DFT results

compound	symmetry	case	method	remark	result
La5RuSn2	Pbam, #55	-	HSE12s	-	density of states within about 0.4 eV of the Fermi level 0.729 states/eV per atom
Fe4TiZn	F-43m, #216	-	GGA-PBEsol	doubtful	density of states within about 0.4 eV of the Fermi level 0.794 states/eV per atom; spin polarisation near the Fermi level 3.83 %; largest spin moment on one atom 1.592 μB
SrCu2O3	P2/m	-	LDA	-	density of states within about 0.4 eV of the Fermi level 0.297 states/eV per atom
CuNiRu	P3m1, #156	Ir substitutional on Ru, 1 out of 9	rev-vdW-DF2	-	density of states within about 0.4 eV of the Fermi level 1.186 states/eV per atom